- N on O's site in amorphous In-Ga-Zn oxide (In:Ga:Zn = 1:1:4), at an O site originally bonded to Ga at 1.84 Å, Zn at 1.99 Å, In at 2.18 Å, Zn at 2.25 Å: DFT (r2SCAN) (remark: a learned potential made the glass; not checked against measurements, and a related check on crystals missed; a single hole may be bound too weakly; one site in one model) U_eff 0.47 eV
- aqueous [MgF(OH)(H2O)4], distorted octahedral, singlet: ωB97M-V/SMD//B3LYP-D4 with no outer waters WBI of the Mg-F bond 0.12, Wiberg bond index (WBI) between Mg and the hydroxo ligand 0.13, lowest Mg–H2O bond order (Wiberg) 0.06, largest Mg–water Wiberg bond order 0.09
- bare Mo(110), C atom (bonded to H and 2 C, and to 2 Mo of the surface) of intact adsorbed aniline, coverage 0.89 per nm²: r2SCAN ΔSCF on r2SCAN+rVV10 geometries (remark: not checked against measurements) ΔE<sub>B</sub>(C 1s) with Φ of the adsorbate-free surface added, referenced to the C site in gaseous PhNH2 bonded to H and 2 C at heavy-atom distances of 1.39 and 1.39 Å -0.84 eV, initial-state part of the C 1s shift (relative to C bonded to H and 2 C in gaseous aniline, 1.39 and 1.39 Å from its heavy neighbours, after adding the adsorbate-free surface's work function) 2.16 eV, final-state (screening) part of the C 1s shift (relative to C bonded to H and 2 C in gaseous aniline, 1.39 and 1.39 Å from its heavy neighbours, after adding the adsorbate-free surface's work function) -3.00 eV
- polar Pca2₁ phase of Hf<sub>0.5</sub>Zr<sub>0.5</sub>O<sub>2</sub> with 6.25 cat.% Sn, (111) film, 0% biaxial strain, Hf<sub>15</sub>Zr<sub>15</sub>Sn<sub>2</sub>O<sub>64</sub> SQS cell, single domain, axis 1 = long axis, axis 3 ∥ P (fluorite reference): r2SCAN+rVV10 (remark: not checked against measurements) e<sub>33</sub> -1.82 C/m2, e<sub>31</sub> -2.18 C/m2, e<sub>32</sub> -1.82 C/m2, e<sub>15</sub> -0.34 C/m2, e<sub>24</sub> 0.58 C/m2
- a single Cu adatom on W(110) under 1.5% of biaxial tension: RPBE (remark: the same calculation in r2SCAN+rVV10 missed its lab check on metal adatoms) energy change on adsorbing an isolated atom on the surface (negative if bound) -3.122 eV
- AlMeCl2 adsorbed on bare NiSi(010), in the setting Pnma, whose b is the shortest axis, undissociated, 0.89 molecules/nm²: vdW-DF2 (remark: not checked against measurements; the thin slab distorts; counts from the monomer, though the vapour can be largely dimers; the surface is metastable, as it has a lower form; at best metastable, as a reacted form is lower in r2SCAN+rVV10) adsorption energy, defined as E(adsorbate/surface) − E(surface) − E(free adsorbate) -1.06 eV
- amorphous phase of In-Ga-Zn-O with 4:2:3 cation stoichiometry, O atom (bonded to 2 In, 1 Ga and 1 Zn at 1.84 to 2.43 Å), defect-free, melt-quenched sample 6: r2SCAN with semicore states (remark: such values missed their lab check; a learned potential made the glass) electric quadrupole coupling constant C_Q of the O-17 nucleus 3.16 MHz
- reduced-density amorphous InGaZnO<sub>4</sub> (ρ = 5.24 g cm⁻³), O atom (bonded to 2 In and 1 Ga; 3.81 Å from the defect) at an O vacancy holding one H (charge -1; as H on metal; the missing O was bonded to 1 In, 1 Ga and 1 Zn; nearest metals In at 1.5 Å, Ga at 1.7 Å, Zn at 1.9 Å, Zn at 3.4 Å and Zn at 3.4 Å): HSE06 on r2SCAN geometries (remark: such values missed their lab check; a learned potential made the glass; metals trap two of the electrons, and in HSE06 such forms are almost never as stable as charge +1) electric quadrupole coupling constant C_Q of the O-17 nucleus 5.67 MHz
- Ru(0001) (clean surface), reaction [C4H7O2]* + HfCp(NMe2)3 → NMe2* + [C4H7O2]Hf(C5H5)(NMe2)2* (HfCp(NMe2)3 = (cyclopentadienyl)tris(dimethylamido)hafnium) at a full inhibitor layer of butanoic acid (bound by nPrCOOH → C4H7O2* + ½ H2; 6.3 per nm²), less one molecule per cell,, surface cell area 1.57 nm², p = 10 Pa: transition-state theory on optB88-vdW//r2SCAN+rVV10 (remark: not checked against measurements; a structure isn't fully relaxed; a surface atom is drawn up, over an unknown barrier; from a constrained structure, not a true saddle; its electronic state is in doubt; with estimated vibrations) base-10 logarithm of the unimolecular rate constant from the adsorbed state in s⁻¹ at 250 °C -54.1
- gas-phase reaction Ir(EtCp)(chd) + H2 → IrH(chd) + EtCpH, chd: 1,3-cyclohexadiene: ωB97M-V//PBE0-D3(BJ) (remark: not checked against measurements) reaction enthalpy change, ΔH<sub>rxn</sub> (298 K) 255.4 kJ/mol, G(products) − G(reactants) at 298 K and 1 bar 231 kJ/mol, G(products) − G(reactants) at 500 K and 1 bar 213 kJ/mol, G(products) − G(reactants) at 700 K and 1 bar 197 kJ/mol
- cubic GaAs [#216], Zn_Ga at the As core of the 90° Shockley partial dislocation, Burgers vector 1/6⟨112⟩, line along ⟨110⟩, glide plane (111), core structure: glide set, with the double-period reconstruction, one defect per 16.0 Å of line: HSE06 on r2SCAN geometries (remark: not checked against measurements) stable q (core site, E<sub>F</sub> − E<sub>V</sub> = E<sub>g</sub>/2) -1 e, thermodynamically stable defect charge state in bulk, midgap Fermi level -1 e
- a-SiO<sub>2</sub> with a surface OH coverage of 4.1 per nm², reaction O-H* + Mo(NMe2)4 → O-Mo(NMe2)3* + HNMe2 (Mo(NMe2)4 = tetrakis(dimethylamido)molybdenum) at a full inhibitor layer of acetic acid (bound by AcOH + OH* → C2H3O2* + H2O; 3.4 per nm²), surface cell area 1.45 nm², p = 10 Pa: transition-state theory on HSE06-D3(BJ)//r2SCAN+rVV10 (remark: not checked against measurements; from a constrained structure, not a true saddle; one patch of a glass that a learned potential made; the slab has a lower form; with estimated vibrations) log10 of the site-normalized net reaction rate in s⁻¹ at 150 °C, with competing channels neglected -13.4, log10 of the site-normalized net reaction rate in s⁻¹ at 250 °C, with competing channels neglected -11.8, log10 of the site-normalized net reaction rate in s⁻¹ at 350 °C, with competing channels neglected -10.6